Computed values

[DFT (r2SCAN)] BeIn2O6Si (C2): net magnetization = 0.0 μ_B/atom
[DFT (r2SCAN)] BiNa3O3 (I-43m): net magnetization = 0.0 μ_B/atom
[DFT-PBEsol] GaGeNi (R-3m): net magnetization = 0.0 μ_B/atom
[DFT (r2SCAN)] Ca3LaFe8As8 (P222): net magnetization = 0.0 μ_B/atom
[r2SCAN+rVV10] O6Pt2Sn (P-31m): net magnetization = 0.0 μ_B/atom
[DFT (r2SCAN)] MgAlGe (Pnma): net magnetization = 0.0 μ_B/atom
[r2SCAN+rVV10] LiPSn (R3m): net magnetization = 0.0 μ_B/atom
[DFT (r2SCAN)] LiRuGaSn (F-43m): net magnetization = 0.0 μ_B/atom
[DFT (r2SCAN)] PtSr2 (Pnma): net magnetization = 0.0 μ_B/atom
[r2SCAN+rVV10] AgCu2K2S2Se (Cmcm): net magnetization = 0.0 μ_B/atom
[r2SCAN+rVV10] Cu9Mg2GaSn4Te16 (P-42m): net magnetization = 0.0 μ_B/atom
[DFT-PBEsol] Ca3N2 (P-1): net magnetization = 0.0 μ_B/atom
[DFT (r2SCAN)] TaNb2AuC2S (P3m1): net magnetization = 0.0 μ_B/atom
[hybrid DFT (HSE06)] Be3La6O24Sc4Si3 (I-43d): net magnetization = 0.0 μ_B/atom
[DFT (r2SCAN)] NaTlCu12Al16Th2O48 (F23): net magnetization = 0.0 μ_B/atom
[HSEsol] Ge15IPbSb31Zn16 (P1): net magnetization = 0.0 μ_B/atom